PBEsol predicts that F substituting for S (next to 2 Cu and 2 Ge) in Cu2GeS3 (space group Imm2) (1 in 15) has a density of states within about 0.4 eV of the Fermi level of 0.263 states/eV per atom. HSE06 predicts that Tl₂Pd (space group I4/mcm, No. 140) has a density of states within about 0.2 eV of the Fermi level of 0.340 states/eV per atom. PBEsol predicts that Co substituting for Ge in hexagonal Mn3Ge (space group P63/mmc) (1 in 6) (remark: doubtful) has a net spin moment of the cell of 13.07 μB. PET-OMat-S (machine-learned potential) predicts that Pt₆ZnMg (space group Fm3̄m, No. 225) has an energy of formation of -0.46 eV per atom. r2SCAN gives a slab cut parallel to the (100) plane of Cu₈Au₂Si (~13 Å thick, indexed on the ordered crystal's axes, outermost Au replaced by Pt) a work function of 4.85 eV. r2SCAN+rVV10 gives VTaSe₅ (space group Pmn2₁, No. 31) (remark: doubtful: it includes the strain energy of another functional's geometry) an energy of mixing from V2Se5 and Ta2Se5 in the Pmmn structure of 6.181 meV/atom. HSE06 predicts that the (112̄0) surface plane of ScKSe₂ (space group R3m, No. 160) (9.8 Å thin film) has a mean distance to the nearest neighbour of 2.764 Å, a distance between the film's outermost nuclei of 9.019 Å and a shortest distance between two atoms of 2.542 Å. r2SCAN+D3(BJ)-ATM gives a Nb atom occupying a vanadium lattice site (Nb_V) in D022 Pd₃V (1 of 8 replaced) (remark: doubtful) a net spin moment of the cell of 9.367 μB. r2SCAN gives a neutral Rh-on-Hf antisite (RhHf) in Rh₃Hf₂Y (space group P4/mmm, No. 123) (24-atom cell, μi = μi(pure element)) a defect formation energy of 1.77 eV. WC predicts that Cd₃ZnCsPAs₂ (space group Fmmm, No. 69) (remark: doubtful: it includes the strain energy of another functional's geometry) has an energy of mixing from CsZn4PAs2 and CsCd4PAs2 in the P4/mmm structure of 18.40 meV/atom. PBEsol gives HfIrCoIn (space group Imm2) a density of states within about 0.4 eV of the Fermi level of 0.460 states/eV per atom, a spin polarisation near the Fermi level of 25.65 %, a shear modulus (Hill average) of 72.72 GPa, a Young's modulus (Hill average) of 193.8 GPa, an elastic constant C11 of 250.6 GPa and an elastic constant C12 of 164.9 GPa. r2SCAN+rVV10+SOC predicts that the (110) surface plane of PtLa₂N₂ (space group I4/mmm, No. 139) (10.5 Å thin film) (remark: doubtful: the gap is so narrow that the bands may be crossed or inverted) has a theoretical band gap of 0.06 eV. PBEsol gives BaNi2Si (space group R-3m) a volume of 19.1 Å³ per atom. HSE06 predicts that a Re atom occupying a Mo lattice site (ReMo) (site 2 of 4) in a sheet of Mo₄TiS₈Se₂ (1 of 8 replaced) has a theoretical widest gap near the Fermi level of 0.864 eV and a theoretical gap between filled and empty levels of 0.000 eV. optB88-vdW predicts that a neutral Cs monovacancy (VCs) in AgLuCs₂Br₆ (space group Fm3̄m, No. 225) (30-atom cell, μi = μi(pure element)) (remark: doubtful: it includes the strain energy of another functional's geometry) has a defect formation energy of 5.68 eV. r2SCAN predicts that a neutral Mn-on-Cl antisite (MnCl) in MnN₄H₈Cl₂ (space group C2/m, No. 12) (30-atom cell, μi = μi(pure element)) has a defect formation energy of 6.74 eV. PBEsol predicts that LaAl3Ge2 (space group P63/mmc) has a density of states within about 0.4 eV of the Fermi level of 0.434 states/eV per atom. rMS-RPBEl predicts that 1T''-VTe₂ (space group C2/m, No. 12) (remark: doubtful: it includes the strain energy of another functional's geometry) has an energy of formation of -0.34 eV per atom. HSE06 predicts that Ge₅Si (space group P2/m, No. 10) has a theoretical widest gap near the Fermi level of 0.824 eV and a theoretical gap between filled and empty levels of 0.824 eV. HSE06+D3(BJ) predicts that a neutral I monovacancy (VI) in ZrCl₂I₂ (space group P2/c, No. 13) (30-atom cell, μi = μi(pure element)) (remark: doubtful: it includes the strain energy of another functional's geometry) has a defect formation energy of 2.62 eV. r2SCAN gives IrMoV₁₄ (space group P4/mmm, No. 123) a lattice constant a of 5.977 Å and a lattice constant c of 5.983 Å. PBEsol predicts that Cd₂Pb₅LiTe₈ (space group P1, No. 1) (two solute atoms near each other) has a theoretical gap between filled and empty levels of 0.000 eV. PET-OMat-S (machine-learned potential) gives Sc2SbBi (space group Pbcm) a volume of 27.2 Å³ per atom. HSEsol+SOC predicts that the (110) surface plane of Al₅Ni₂Pt₂Rh (space group P4/mmm, No. 123) (6.2 Å thin film) (remark: doubtful: it includes the strain energy of another functional's geometry) has a surface energy of 1.72 J/m². r2SCAN gives a Bi atom occupying a Cd lattice site (BiCd) (site 1 of 2) in Cd₃MgTe₄ (space group Amm2, No. 38) (doped with 16.7% bismuth) a lattice constant a of 4.581 Å, a lattice constant b of 9.433 Å, a lattice constant c of 13.30 Å, a mean distance from the doped site to its 4 nearest neighbours of 3.098 Å and a change in volume per atom of 3.021 %. rSCAN predicts that AgMgSr₂ (space group Fm3̄m, No. 225) has a density of states within about 0.4 eV of the Fermi level of 0.789 states/eV per atom. PET-OMAD-S (machine-learned potential) predicts that a neutral Pd monovacancy (VPd) (site 1 of 3) in In₃Pd₄MgBa₂ (space group P4̄m2, No. 115) (30-atom cell, μi = μi(pure element)) has a defect formation energy of 0.95 eV. HSE06 gives the (100) surface plane of AlGa₄N₃P₂ (space group C2, No. 5) (11.5 Å thin film) an electron affinity of 4.64 eV. LDA gives a neutral Ca monovacancy (VCa) in a sheet of CaO₄Cl₂ (simulation box of 28 atoms) a work function of 4.80 eV. r2SCAN+D3(BJ)-ATM gives a free-standing 2D crystal of Sn₄ZrS₁₀ (space group C2/m, No. 12) (2-layer) an electron affinity of 5.69 eV. HSE06 predicts that the (112̄0) surface plane of AuPd₂Ba (space group R3̄m, No. 166) (4.6 Å thin film) (remark: doubtful: it includes the strain energy of another functional's geometry) has a surface energy of 0.85 J/m². PBEsol gives the (101̄0) surface plane of Al₃ZnNb₂ (space group P6₃/mmc, No. 194) (8.9 Å thin film) a work function of 4.26 eV.